Relaxed structures from a DFT study of these cases:
- MoCl5 adsorbed on a full inhibitor layer of octylphosphonic acid (bound by OctPO3H2 → PC8H18O3* + ½ H2; 5.0 per nm²) on bare TiN(100)
- the reaction MoCl5 → MoCl4* + Cl* at a full inhibitor layer of octylphosphonic acid (bound by OctPO3H2 → PC8H18O3* + ½ H2; 5.0 per nm²) on bare TiN(100)
- the reaction [C8H17O3P]H* + MoCl5 → [C8H17O3P]MoCl4* + HCl at a full inhibitor layer of octylphosphonic acid (bound by OctPO3H2 → PC8H18O3* + ½ H2; 5.0 per nm²) on bare TiN(100)
- MoCl5 adsorbed on a full inhibitor layer of octylphosphonic acid (bound by OctPO3H2 → PC8H18O3* + ½ H2; 5.0 per nm²), less one molecule per cell, on bare TiN(100)
- the reaction MoCl5 → MoCl4* + Cl* at a full inhibitor layer of octylphosphonic acid (bound by OctPO3H2 → PC8H18O3* + ½ H2; 5.0 per nm²), less one molecule per cell, on bare TiN(100)
- the reaction [C8H17O3P]H* + MoCl5 → [C8H17O3P]MoCl4* + HCl at a full inhibitor layer of octylphosphonic acid (bound by OctPO3H2 → PC8H18O3* + ½ H2; 5.0 per nm²), less one molecule per cell, on bare TiN(100)

They can include metastable forms and reference structures, such as a clean host or a free molecule. Learned potentials proposed many of the starting structures, and made any amorphous part.

A slab (C72Cl5H162MoN80O27P9Ti80, net moment 2.3 μB), relaxed in r2SCAN+rVV10 with the first 80 atoms held:
436
Lattice="13.3585 0 0 0 13.3585 0 0 0 35" pbc="T T F"
N 0 0 6
N 6.679 0 6
Ti 4.676 0.668 6
Ti 11.355 0.668 6
N 2.672 1.336 6
N 9.351 1.336 6
Ti 0.668 2.004 6
Ti 7.347 2.004 6
N 5.343 2.672 6
N 12.023 2.672 6
Ti 3.34 3.34 6
Ti 10.019 3.34 6
N 1.336 4.008 6
N 8.015 4.008 6
Ti 6.011 4.676 6
Ti 12.691 4.676 6
N 4.008 5.343 6
N 10.687 5.343 6
Ti 2.004 6.011 6
Ti 8.683 6.011 6
N 0 6.679 6
N 6.679 6.679 6
Ti 4.676 7.347 6
Ti 11.355 7.347 6
N 2.672 8.015 6
N 9.351 8.015 6
Ti 0.668 8.683 6
Ti 7.347 8.683 6
N 5.343 9.351 6
N 12.023 9.351 6
Ti 3.34 10.019 6
Ti 10.019 10.019 6
N 1.336 10.687 6
N 8.015 10.687 6
Ti 6.011 11.355 6
Ti 12.691 11.355 6
N 4.008 12.023 6
N 10.687 12.023 6
Ti 2.004 12.691 6
Ti 8.683 12.691 6
Ti 0 0 8.112
Ti 6.679 0 8.112
N 4.676 0.668 8.112
N 11.355 0.668 8.112
Ti 2.672 1.336 8.112
Ti 9.351 1.336 8.112
N 0.668 2.004 8.112
N 7.347 2.004 8.112
Ti 5.343 2.672 8.112
Ti 12.023 2.672 8.112
N 3.34 3.34 8.112
N 10.019 3.34 8.112
Ti 1.336 4.008 8.112
Ti 8.015 4.008 8.112
N 6.011 4.676 8.112
N 12.691 4.676 8.112
Ti 4.008 5.343 8.112
Ti 10.687 5.343 8.112
N 2.004 6.011 8.112
N 8.683 6.011 8.112
Ti 0 6.679 8.112
Ti 6.679 6.679 8.112
N 4.676 7.347 8.112
N 11.355 7.347 8.112
Ti 2.672 8.015 8.112
Ti 9.351 8.015 8.112
N 0.668 8.683 8.112
N 7.347 8.683 8.112
Ti 5.343 9.351 8.112
Ti 12.023 9.351 8.112
N 3.34 10.019 8.112
N 10.019 10.019 8.112
Ti 1.336 10.687 8.112
Ti 8.015 10.687 8.112
N 6.011 11.355 8.112
N 12.691 11.355 8.112
Ti 4.008 12.023 8.112
Ti 10.687 12.023 8.112
N 2.004 12.691 8.112
N 8.683 12.691 8.112
Ti 4.677 0.679 10.231
Ti 11.357 0.662 10.224
Ti 0.666 2.006 10.229
Ti 7.353 2.001 10.218
Ti 3.34 3.339 10.221
Ti 10.022 3.339 10.225
N 8.017 4.006 10.246
Ti 6.005 4.661 10.22
Ti 12.688 4.675 10.227
N 4.005 5.346 10.249
Ti 1.997 6.015 10.229
Ti 8.708 6.002 10.208
N 6.68 6.68 10.237
Ti 11.353 7.35 10.232
Ti 4.657 7.358 10.215
Ti 0.671 8.678 10.23
Ti 7.347 8.706 10.208
Ti 3.338 10.023 10.228
Ti 10.021 10.011 10.226
Ti 6.006 11.352 10.218
Ti 12.686 11.354 10.232
Ti 2.006 12.685 10.225
Ti 8.682 12.689 10.229
N 6.678 0 10.258
N 2.67 1.335 10.256
N 9.354 1.334 10.258
N 5.346 2.671 10.257
N 12.023 2.669 10.26
N 1.335 4.009 10.259
N 10.695 5.342 10.26
N 13.355 6.679 10.266
N 2.667 8.018 10.26
N 9.346 8.013 10.259
N 12.023 9.348 10.263
N 5.339 9.353 10.257
N 1.333 10.685 10.262
N 8.017 10.693 10.253
N 4.009 12.027 10.26
N 10.684 12.019 10.262
N 0.001 13.357 10.259
Ti 6.684 6.682 12.219
N 11.365 0.646 12.287
N 4.673 0.696 12.306
N 0.66 2.019 12.304
N 7.359 1.993 12.28
N 3.353 3.33 12.282
N 10.016 3.352 12.297
N 6.013 4.709 12.294
N 12.703 4.659 12.291
Ti 4.002 5.35 12.343
N 1.994 6.031 12.304
N 8.681 5.99 12.27
N 4.695 7.333 12.283
N 11.334 7.358 12.315
N 0.678 8.665 12.29
N 7.321 8.692 12.272
N 3.334 10.038 12.301
N 10.018 9.992 12.29
N 6.02 11.341 12.276
N 12.68 11.365 12.309
N 2.017 12.674 12.283
N 8.676 12.707 12.301
Ti 6.683 0.013 12.369
Ti 2.677 1.343 12.36
Ti 9.349 1.329 12.389
Ti 5.351 2.689 12.39
Ti 12.022 2.67 12.372
Ti 1.331 4.004 12.384
Ti 8.033 4.022 12.353
Ti 10.687 5.343 12.404
Ti 13.357 6.68 12.389
Ti 2.678 8.013 12.401
Ti 9.325 8.002 12.374
Ti 5.36 9.348 12.414
Ti 12.007 9.336 12.396
Ti 1.329 10.687 12.374
Ti 8 10.676 12.384
Ti 4.008 12.019 12.389
Ti 10.682 12.018 12.373
Ti 13.356 13.353 12.385
O 0.226 0.059 14.35
O 8.172 10.762 14.338
O 2.482 1.239 14.421
O 9.562 1.387 14.356
O 11.826 2.54 14.442
O 5.582 2.884 14.354
O 7.912 3.95 14.382
O 1.553 4.082 14.354
O 3.794 5.272 14.407
O 10.915 5.376 14.368
O 2.928 8.081 14.359
O 5.199 9.233 14.392
O 12.238 9.392 14.354
O 1.141 10.569 14.437
O 10.469 11.867 14.445
O 4.243 12.128 14.35
O 6.515 13.283 14.424
O 13.142 6.58 14.475
Cl 8.676 7.746 14.722
H 5.114 5.217 15.122
P 1.247 0.778 15.221
H 3.82 1.087 15.243
P 10.591 2.079 15.243
P 6.609 3.68 15.153
P 2.57 4.808 15.221
P 3.977 8.806 15.207
P 13.258 10.11 15.228
P 9.216 11.42 15.227
P 5.26 12.865 15.215
H 13.168 2.356 15.295
H 9.263 3.754 15.33
P 11.922 6.071 15.277
H 1.127 6.382 15.315
H 2.52 10.37 15.283
H 11.801 11.673 15.298
H 7.865 13.067 15.319
O 6.012 5.069 15.567
H 10.335 7.491 15.578
O 4.568 0.768 15.831
O 0.541 2.007 15.885
O 9.899 3.297 15.944
O 1.868 6.032 15.896
O 3.256 10.035 15.868
O 12.539 11.337 15.89
O 8.548 12.657 15.922
O 11.199 7.243 16.025
H 3.818 3.084 16.228
H 10.383 9.635 16.226
H 11.787 0.319 16.253
H 13.206 4.34 16.274
H 5.247 7.126 16.277
H 1.135 8.404 16.286
H 6.415 11.146 16.339
H 2.47 12.413 16.267
H 7.664 2.003 16.39
C 11.057 1.042 16.625
C 3.09 3.807 16.606
C 12.44 5.026 16.639
C 4.483 7.83 16.614
C 0.368 9.104 16.626
C 9.636 10.343 16.593
C 1.725 13.132 16.619
C 6.968 2.804 16.661
C 5.694 11.906 16.654
H 8.727 9.759 16.772
H 10.147 0.484 16.859
H 6.034 2.314 16.948
H 2.197 3.242 16.885
H 11.552 4.434 16.865
H 3.596 7.253 16.89
H 12.831 8.52 16.85
H 4.775 11.375 16.913
H 0.824 12.564 16.861
H 8.37 4.242 17.496
H 3.108 1.106 17.625
H 4.538 5.109 17.562
H 5.927 9.117 17.59
H 7.072 13.298 17.599
H 12.471 2.316 17.666
H 0.402 6.391 17.692
H 1.723 10.438 17.666
H 11.024 11.575 17.7
C 7.52 3.637 17.818
C 3.634 4.555 17.826
C 4.983 8.618 17.829
C 2.22 0.518 17.862
C 11.574 1.737 17.887
C 12.905 5.75 17.908
C 0.826 9.853 17.877
C 10.106 11.012 17.883
C 6.19 12.709 17.86
H 4.263 9.403 18.08
H 5.414 0.06 18.165
H 1.449 1.219 18.197
H 6.751 4.335 18.162
H 2.895 5.291 18.161
H 0.047 10.558 18.187
H 9.356 11.732 18.225
H 10.822 2.442 18.255
H 12.101 6.398 18.27
H 8.629 1.957 18.556
H 4.647 2.827 18.623
H 0.67 4.048 18.611
H 11.058 9.218 18.607
H 3.26 12.152 18.627
H 12.58 13.318 18.579
H 1.857 8.147 18.689
H 7.227 11.015 18.689
H 5.901 6.928 18.803
C 11.896 0.722 18.98
C 7.943 2.719 18.954
C 3.943 3.596 18.971
C 13.29 4.761 19.005
C 5.168 7.71 19.04
C 1.115 8.888 19.019
C 10.364 9.983 18.98
C 6.529 11.793 19.027
C 2.549 12.907 18.991
H 3.029 3.058 19.248
H 4.223 7.19 19.242
H 9.43 9.454 19.215
H 10.981 0.185 19.261
H 7.067 2.165 19.314
H 12.414 4.164 19.281
H 0.206 8.321 19.254
H 5.624 11.261 19.345
H 1.644 12.355 19.271
H 9.527 3.925 19.778
H 0.089 1.863 19.94
H 5.432 4.828 19.922
H 8.071 13.011 19.906
H 4.062 0.742 19.95
H 1.398 6 19.979
H 11.886 11.103 20
C 8.613 3.423 20.124
H 6.574 8.935 20.118
H 2.565 10.091 20.054
C 3.129 0.232 20.221
C 12.516 1.354 20.217
C 4.52 4.285 20.199
C 0.498 5.432 20.25
C 10.932 10.617 20.242
C 7.135 12.526 20.214
C 5.604 8.455 20.295
C 1.619 9.583 20.274
H 7.959 4.217 20.507
H 4.895 9.27 20.496
H 6.465 13.34 20.523
H 2.442 1.021 20.555
H 11.85 2.139 20.597
H 3.814 5.047 20.553
H 13.136 6.17 20.625
H 0.911 10.374 20.558
H 10.265 11.424 20.574
H 9.559 1.63 20.836
H 5.495 2.526 20.962
H 1.516 3.679 20.982
H 4.048 11.82 21.032
H 0.084 12.913 20.957
H 11.78 8.809 21.054
H 8.024 10.768 21.083
C 8.949 2.449 21.245
H 2.494 7.83 21.159
C 12.794 0.358 21.334
C 4.833 3.32 21.334
H 6.375 6.726 21.322
C 0.834 4.452 21.367
C 11.143 9.639 21.389
C 7.397 11.612 21.403
C 3.39 12.631 21.375
C 5.697 7.564 21.527
C 1.809 8.637 21.45
H 8.022 1.978 21.596
H 3.91 2.817 21.644
H 11.854 13.229 21.624
H 13.281 3.923 21.669
H 4.715 7.116 21.725
H 0.854 8.149 21.68
H 10.184 9.186 21.671
H 6.449 11.169 21.732
H 2.448 12.15 21.662
H 10.607 3.542 22.089
H 6.429 4.447 22.241
H 4.976 0.381 22.32
H 1.045 1.425 22.288
H 2.392 5.613 22.296
H 12.731 10.757 22.312
H 9.029 12.728 22.258
C 9.673 3.072 22.428
C 5.482 3.981 22.542
H 3.329 9.751 22.48
C 0.076 0.991 22.562
C 1.462 5.108 22.59
H 7.195 8.677 22.591
C 11.775 10.304 22.605
C 8.063 12.314 22.577
C 4.013 13.293 22.597
C 2.344 9.322 22.698
H 9.068 3.887 22.842
C 6.18 8.3 22.769
H 3.379 0.77 22.921
H 12.817 1.832 22.898
H 4.845 4.801 22.896
H 5.554 9.186 22.939
H 11.142 11.136 22.937
H 7.455 13.18 22.875
H 0.796 5.894 22.964
H 1.699 10.174 22.95
H 10.552 1.228 23.092
Cl 9.536 6.696 23.246
H 6.336 2.167 23.309
H 2.386 3.313 23.33
H 12.607 8.499 23.436
H 4.815 11.48 23.42
H 0.865 12.524 23.369
C 9.978 2.059 23.523
H 8.853 10.53 23.481
H 3.054 7.521 23.616
C 0.262 0.014 23.713
C 5.743 3.011 23.686
C 1.757 4.125 23.716
H 6.743 6.519 23.83
C 12.027 9.364 23.775
C 8.27 11.41 23.785
C 4.215 12.333 23.761
H 9.036 1.619 23.871
C 2.451 8.391 23.898
H 4.791 2.583 24.02
H 0.82 3.656 24.033
C 6.184 7.439 24.025
H 12.645 12.954 23.987
H 1.458 7.997 24.144
H 11.046 8.965 24.096
H 7.299 11.024 24.115
H 3.245 11.917 24.056
H 5.159 7.13 24.262
H 11.663 3.126 24.382
H 7.428 4.067 24.551
H 3.397 5.211 24.637
H 0.285 10.503 24.639
H 9.946 12.491 24.643
H 5.868 0.017 24.706
H 1.892 1.055 24.698
C 10.73 2.654 24.702
C 0.91 0.639 24.94
C 6.466 3.652 24.86
C 2.437 4.768 24.917
H 4.05 9.453 24.904
C 8.964 12.113 24.944
H 7.821 8.464 24.994
C 12.708 10.038 24.954
C 4.886 12.972 24.968
C 3.057 9.055 25.126
H 10.134 3.423 25.198
C 6.792 8.157 25.218
H 0.298 1.453 25.335
H 5.881 4.471 25.286
H 1.818 5.564 25.338
H 8.379 12.969 25.289
H 4.287 0.439 25.362
H 10.976 1.894 25.447
Mo 10.185 7.033 25.423
H 12.073 10.82 25.376
Cl 12.296 6.229 25.464
H 6.253 9.078 25.458
H 2.44 9.889 25.471
H 6.658 2.932 25.658
H 2.627 4.039 25.707
H 12.934 9.327 25.75
H 1.047 13.264 25.738
H 9.108 11.441 25.791
H 5.028 12.25 25.775
H 3.156 8.351 25.954
H 6.808 7.534 26.113
Cl 9.021 5.522 26.623
Cl 10.067 8.845 26.799

A slab (C72H162N80O27P9Ti80), relaxed in r2SCAN+rVV10 with the first 80 atoms held:
430
Lattice="13.3585 0 0 0 13.3585 0 0 0 32.5" pbc="T T F"
N 0 0 6
N 6.679 0 6
Ti 4.676 0.668 6
Ti 11.355 0.668 6
N 2.672 1.336 6
N 9.351 1.336 6
Ti 0.668 2.004 6
Ti 7.347 2.004 6
N 5.343 2.672 6
N 12.023 2.672 6
Ti 3.34 3.34 6
Ti 10.019 3.34 6
N 1.336 4.008 6
N 8.015 4.008 6
Ti 6.011 4.676 6
Ti 12.691 4.676 6
N 4.008 5.343 6
N 10.687 5.343 6
Ti 2.004 6.011 6
Ti 8.683 6.011 6
N 0 6.679 6
N 6.679 6.679 6
Ti 4.676 7.347 6
Ti 11.355 7.347 6
N 2.672 8.015 6
N 9.351 8.015 6
Ti 0.668 8.683 6
Ti 7.347 8.683 6
N 5.343 9.351 6
N 12.023 9.351 6
Ti 3.34 10.019 6
Ti 10.019 10.019 6
N 1.336 10.687 6
N 8.015 10.687 6
Ti 6.011 11.355 6
Ti 12.691 11.355 6
N 4.008 12.023 6
N 10.687 12.023 6
Ti 2.004 12.691 6
Ti 8.683 12.691 6
Ti 0 0 8.112
Ti 6.679 0 8.112
N 4.676 0.668 8.112
N 11.355 0.668 8.112
Ti 2.672 1.336 8.112
Ti 9.351 1.336 8.112
N 0.668 2.004 8.112
N 7.347 2.004 8.112
Ti 5.343 2.672 8.112
Ti 12.023 2.672 8.112
N 3.34 3.34 8.112
N 10.019 3.34 8.112
Ti 1.336 4.008 8.112
Ti 8.015 4.008 8.112
N 6.011 4.676 8.112
N 12.691 4.676 8.112
Ti 4.008 5.343 8.112
Ti 10.687 5.343 8.112
N 2.004 6.011 8.112
N 8.683 6.011 8.112
Ti 0 6.679 8.112
Ti 6.679 6.679 8.112
N 4.676 7.347 8.112
N 11.355 7.347 8.112
Ti 2.672 8.015 8.112
Ti 9.351 8.015 8.112
N 0.668 8.683 8.112
N 7.347 8.683 8.112
Ti 5.343 9.351 8.112
Ti 12.023 9.351 8.112
N 3.34 10.019 8.112
N 10.019 10.019 8.112
Ti 1.336 10.687 8.112
Ti 8.015 10.687 8.112
N 6.011 11.355 8.112
N 12.691 11.355 8.112
Ti 4.008 12.023 8.112
Ti 10.687 12.023 8.112
N 2.004 12.691 8.112
N 8.683 12.691 8.112
Ti 4.677 0.676 10.234
Ti 11.353 0.658 10.229
Ti 0.663 2.005 10.231
Ti 7.353 2.005 10.224
Ti 3.338 3.337 10.223
Ti 10.021 3.337 10.225
N 8.014 4.004 10.246
Ti 6.001 4.66 10.219
Ti 12.684 4.671 10.226
N 4.002 5.345 10.25
Ti 1.993 6.014 10.23
Ti 8.698 5.986 10.212
N 6.679 6.68 10.234
Ti 11.375 7.344 10.223
Ti 4.655 7.354 10.215
N 9.351 8.014 10.232
Ti 0.678 8.683 10.228
Ti 7.331 8.711 10.215
N 12.028 9.351 10.249
Ti 3.346 10.023 10.234
Ti 10.028 10.034 10.217
Ti 6.009 11.351 10.223
Ti 12.688 11.358 10.236
Ti 2.005 12.687 10.227
Ti 8.677 12.685 10.237
N 0 -0.001 10.26
N 6.678 0 10.26
N 2.669 1.335 10.257
N 9.351 1.331 10.26
N 5.344 2.67 10.257
N 12.02 2.667 10.261
N 1.333 4.008 10.258
N 10.691 5.342 10.251
N 0.001 6.677 10.258
N 2.668 8.018 10.26
N 5.339 9.351 10.26
N 1.337 10.687 10.26
N 8.016 10.69 10.253
N 4.009 12.027 10.261
N 10.685 12.024 10.262
Ti 6.684 6.681 12.211
Ti 9.347 8.01 12.209
N 11.362 0.647 12.292
N 4.671 0.696 12.312
N 0.656 2.02 12.306
N 7.356 1.993 12.289
N 3.347 3.332 12.287
N 10.011 3.351 12.298
Ti 8.032 4.023 12.345
N 6.008 4.709 12.291
N 12.693 4.66 12.293
Ti 3.991 5.351 12.34
N 1.991 6.029 12.304
N 8.676 6.027 12.331
N 4.692 7.33 12.283
N 11.339 7.362 12.31
N 0.676 8.669 12.297
N 7.353 8.664 12.338
Ti 12.029 9.348 12.34
N 3.336 10.038 12.311
N 10.027 9.99 12.286
N 6.022 11.337 12.284
N 12.681 11.362 12.324
N 2.015 12.678 12.289
N 8.673 12.695 12.323
Ti 6.685 0.009 12.366
Ti 2.672 1.343 12.357
Ti 9.347 1.326 12.386
Ti 5.348 2.688 12.38
Ti 12.014 2.674 12.37
Ti 1.325 4.004 12.378
Ti 10.674 5.347 12.375
Ti 13.349 6.677 12.366
Ti 2.672 8.016 12.392
Ti 5.361 9.344 12.404
Ti 1.333 10.691 12.361
Ti 8.005 10.663 12.376
Ti 4.009 12.019 12.383
Ti 10.674 12.007 12.372
Ti 13.351 13.352 12.382
O 0.212 0.069 14.365
O 2.464 1.26 14.436
O 9.553 1.372 14.365
O 5.565 2.896 14.36
O 7.907 3.956 14.398
O 1.525 4.083 14.363
O 3.76 5.287 14.427
O 10.837 5.389 14.363
O 2.908 8.088 14.369
O 5.204 9.216 14.406
O 12.246 9.38 14.408
O 8.198 10.645 14.367
O 4.225 12.135 14.362
O 6.506 13.281 14.441
O 11.811 2.55 14.459
O 13.112 6.56 14.469
O 1.137 10.593 14.457
O 10.464 11.824 14.489
P 6.588 3.705 15.14
H 5.079 5.232 15.102
P 1.227 0.8 15.228
H 3.791 1.106 15.235
P 10.576 2.073 15.246
P 2.533 4.814 15.228
P 11.821 6.166 15.215
H 11.49 8.266 15.187
P 3.97 8.803 15.2
P 9.2 11.375 15.244
P 5.235 12.885 15.215
H 13.145 2.375 15.306
H 9.223 3.721 15.332
H 1.065 6.358 15.33
P 13.275 10.141 15.258
H 2.55 10.397 15.293
H 11.769 11.661 15.33
H 7.826 13.022 15.305
O 5.999 5.111 15.521
O 11.123 7.489 15.715
O 4.547 0.795 15.822
O 0.515 2.025 15.902
O 1.811 6.024 15.917
O 3.269 10.039 15.881
O 12.527 11.346 15.92
O 8.51 12.611 15.915
O 9.868 3.28 15.955
H 3.787 3.096 16.247
H 11.783 0.321 16.264
H 12.868 4.412 16.334
H 5.16 7.061 16.251
H 1.148 8.419 16.291
H 10.236 9.523 16.287
H 2.457 12.445 16.288
H 7.62 2.052 16.433
H 6.382 11.186 16.382
C 11.038 1.031 16.63
C 3.059 3.822 16.621
C 4.469 7.827 16.608
C 9.565 10.307 16.638
C 1.707 13.16 16.636
C 6.926 2.864 16.676
C 12.188 5.199 16.681
C 0.403 9.131 16.655
C 5.66 11.952 16.677
H 10.13 0.459 16.842
H 8.609 9.807 16.839
H 2.167 3.261 16.909
H 11.25 4.698 16.929
H 12.869 8.557 16.92
H 4.742 11.427 16.949
H 0.808 12.589 16.879
H 5.987 2.389 16.973
H 3.565 7.319 16.954
H 6.02 9.108 17.404
H 8.336 4.319 17.454
H 7.036 0.019 17.563
H 3.083 1.142 17.636
H 4.518 5.126 17.553
H 1.788 10.468 17.647
H 12.43 2.297 17.705
H 0.3 6.455 17.662
H 11.033 11.472 17.713
C 7.477 3.737 17.799
C 3.609 4.586 17.828
C 5.107 8.613 17.752
C 2.197 0.553 17.876
C 11.525 1.722 17.905
C 12.76 5.893 17.917
C 0.912 9.867 17.895
C 10.102 10.94 17.919
C 6.162 12.791 17.852
H 5.385 0.147 18.144
H 6.714 4.459 18.107
H 2.878 5.337 18.147
H 4.426 9.406 18.08
H 1.423 1.256 18.204
H 10.768 2.431 18.254
H 12.028 6.609 18.308
H 0.139 10.555 18.255
H 9.389 11.682 18.293
H 8.578 2.098 18.634
H 0.453 4.136 18.576
H 6.131 6.926 18.609
H 1.979 8.137 18.597
H 11.016 9.105 18.569
H 12.499 13.294 18.612
H 4.614 2.874 18.667
H 7.226 11.137 18.716
H 3.25 12.205 18.658
C 5.431 7.708 18.933
C 11.812 0.7 19.002
C 7.89 2.879 18.984
C 3.909 3.65 18.993
C 13.111 4.871 18.998
C 1.277 8.881 18.998
C 10.359 9.88 18.986
C 6.525 11.916 19.041
C 2.529 12.953 19.014
H 4.517 7.186 19.242
H 9.417 9.372 19.236
H 10.886 0.166 19.256
H 2.991 3.118 19.274
H 12.213 4.304 19.272
H 0.383 8.322 19.296
H 1.628 12.392 19.292
H 7.01 2.348 19.37
H 5.631 11.384 19.39
H 9.474 4.123 19.736
H 6.933 8.967 19.827
H 8.066 13.181 19.848
H 5.394 4.894 19.932
H 2.816 10.059 19.933
H 4.018 0.818 19.97
H 13.35 1.816 20.008
H 1.278 6.031 19.977
H 11.938 10.934 19.992
C 8.55 3.659 20.109
C 6.012 8.45 20.127
C 3.097 0.289 20.244
C 4.477 4.362 20.212
C 0.368 5.484 20.25
C 1.895 9.539 20.223
C 7.144 12.694 20.193
C 12.41 1.311 20.261
C 10.99 10.445 20.251
H 7.898 4.487 20.418
H 5.313 9.238 20.439
H 6.47 0.149 20.495
H 3.771 5.135 20.545
H 2.395 1.064 20.581
H 11.743 2.096 20.64
H 1.216 10.317 20.6
H 13.038 6.233 20.664
H 10.349 11.237 20.661
H 1.391 3.711 20.917
H 11.856 8.585 20.901
H 9.458 1.918 20.98
H 5.452 2.626 21.025
H 6.989 6.743 20.994
H 2.862 7.765 20.961
H 4.057 11.897 21.044
H 13.303 12.845 20.975
H 8.059 10.96 21.069
C 8.864 2.782 21.31
C 0.7 4.46 21.329
C 6.302 7.54 21.311
C 2.196 8.552 21.342
C 11.244 9.394 21.323
C 12.663 0.291 21.364
C 4.775 3.419 21.37
C 7.45 11.814 21.395
C 3.385 12.692 21.394
H 13.15 3.909 21.602
H 5.376 7.035 21.613
H 1.268 8.045 21.635
H 10.292 8.931 21.617
H 11.716 13.168 21.641
H 7.929 2.365 21.704
H 3.851 2.91 21.668
H 2.455 12.188 21.686
H 6.515 11.382 21.775
H 10.56 3.888 22.042
H 7.837 8.751 22.211
H 9.12 12.942 22.151
H 4.954 0.47 22.329
H 0.903 1.358 22.333
H 6.338 4.58 22.286
H 2.226 5.617 22.314
H 3.772 9.675 22.286
H 12.892 10.409 22.262
C 9.605 3.502 22.426
C 6.899 8.264 22.509
C 8.169 12.537 22.524
C 4.002 0.003 22.613
C 13.309 0.888 22.606
C 5.393 4.107 22.579
C 1.314 5.07 22.582
C 2.83 9.19 22.57
C 11.937 9.956 22.557
H 9.03 4.383 22.74
H 7.579 0.049 22.841
H 6.227 9.077 22.818
H 3.355 0.826 22.947
H 4.738 4.925 22.909
H 2.179 9.995 22.937
H 12.677 1.699 22.991
H 0.626 5.821 22.994
H 11.334 10.774 22.972
H 2.326 3.295 23.248
H 12.802 8.107 23.226
H 10.409 1.715 23.301
H 3.734 7.394 23.322
H 0.828 12.424 23.332
H 6.254 2.318 23.398
H 7.799 6.517 23.37
H 8.997 10.756 23.387
H 4.845 11.56 23.42
C 9.869 2.61 23.631
C 12.191 8.917 23.642
C 5.643 3.16 23.746
C 1.641 4.046 23.661
C 7.16 7.347 23.695
C 3.09 8.199 23.697
C 8.438 11.638 23.723
C 0.19 13.23 23.715
C 4.237 12.402 23.772
H 0.73 3.5 23.93
H 11.238 8.459 23.932
H 8.911 2.251 24.027
H 6.214 6.891 24.01
H 2.145 7.721 23.98
H 12.597 12.754 23.981
H 4.69 2.723 24.065
H 7.483 11.258 24.107
H 3.279 11.969 24.08
H 11.619 3.663 24.359
H 10.168 12.703 24.48
H 7.293 4.247 24.64
H 8.769 8.488 24.593
H 0.48 9.95 24.601
H 5.89 0.104 24.693
H 1.781 0.951 24.719
C 10.652 3.311 24.731
H 3.178 5.196 24.673
H 4.686 9.3 24.672
C 9.201 12.337 24.838
C 6.325 3.83 24.93
C 2.254 4.663 24.91
C 7.805 8.057 24.876
C 3.729 8.834 24.924
C 12.877 9.503 24.868
C 0.822 0.483 24.957
C 4.916 13.05 24.97
H 10.108 4.183 25.104
H 7.176 8.875 25.234
H 8.645 13.2 25.213
H 5.717 4.651 25.32
H 3.087 9.612 25.344
H 12.266 10.29 25.319
H 4.314 0.513 25.369
H 0.178 1.257 25.382
H 1.57 5.382 25.368
H 10.842 2.648 25.578
H 13.062 8.744 25.63
H 6.496 3.124 25.746
H 2.49 3.904 25.659
H 7.975 7.376 25.712
H 3.915 8.096 25.707
H 9.387 11.667 25.68
H 1 13.092 25.731
H 5.076 12.332 25.777
